Simulation summary

When Ni4 Y1 Zn1 (No. 187) is calculated with r²SCAN, the enthalpy of formation is -0.3 eV/atom.